First-principles data

We ran LDA on RuCoNi (I4mm) (remark: doubtful) and found that its magnetic moment per atom is 0.00 μ_B/atom.
When Sn3Si2GeS12 (P1) is calculated with mBJ (remark: doubtful), the me* is 1.35 m₀.
When In2PSb (P3m1) is calculated with PBE, the formation energy per atom is -0.11 eV per atom.
When CuAu-I-type Ga2AsSb is calculated with PBEsol, the formation energy per atom is -0.19 eV per atom.
When Sn4S3Se (Cmmm) is calculated with PBE, the formation energy per atom is -0.41 eV per atom.
When α-Ta2C (P-3m1) is calculated with LAK, the electronic DOS in a window of about ±0.2 eV centered on the Fermi energy is 0.207 states/eV per atom and the mean carrier speed at the Fermi energy is 5.515 10⁵ m/s.
We ran PBE on BaCaTi2O6 (Amm2) and found that its formation energy per atom is -3.12 eV per atom.
When Ce2CoAgIn (Pmc2_1) (+2% biaxial strain in the (100) plane) is calculated with MACE-MPA-0 (machine-learned potential), the volume is 23.3 Å³ per atom.